Simulation summary

Within DFT-PBEsol, Si at the O position (Si_O) in 3R-YCuO₂ (doped with 6.25% silicon) is found to have a net spin moment of the cell of 2 μB and a largest spin moment on one atom of 0.325 μB.
A neutral O vacancy (V_O) (site 3 of 4) in orthorhombic Hf₂TiSiO₈ (space group Cmm2) (calculated in a cell of 24 atoms) was studied in DFT-PBEsol (remark: doubtful: the cell isn't fully relaxed), where its net spin moment of the cell equals 1.234 μB and its largest spin moment on one atom equals 0.794 μB.
Within DFT-PBEsol, Fe at the Co position (Fe_Co) in orthorhombic CoNi₃B₂ (cobalt nickel boride) (space group Fmm2) (doped with 25% iron) (remark: doubtful: two programs disagree under PBEsol) is found to have a net spin moment of the cell of 3.518 μB.
B at the Si position (B_Si) in modified spinel zinc silicate (1 of 4 replaced) was studied in r2SCAN+D3(BJ) (remark: doubtful: the moment doesn't fit the electron count, so bands are partly filled on this k-mesh), where its net spin moment of the cell equals 0.514 μB and its largest spin moment on one atom equals 0.087 μB.
Within SOGGA, As at the In position (As_In) in trigonal indium(III) antimonide (space group P3m1) (1 of 18 replaced) (remark: doubtful) is found to have a net spin moment of the cell of 0.215 μB and a largest spin moment on one atom of 0.016 μB.
A neutral N vacancy (next to 4 Ga) in InGaN2 (space group P-4m2) (32-atom cell) was studied in DFT-r2SCAN (remark: doubtful), where its net spin moment of the cell equals 0.125 μB and its largest spin moment on one atom equals 0.005 μB.
Within BEEF-vdW, Na at the Mg position (Na_Mg) in anti-bixbyite magnesium nitride (1 of 24 replaced) is found to have a net spin moment of the cell of 1 μB and a largest spin moment on one atom of 0.235 μB.
Within optB86b-vdW, P at the C position (P_C) in monoclinic PbCO₂Cl (space group C2/m) (1 of 8 replaced) is found to have a net spin moment of the cell of 1 μB.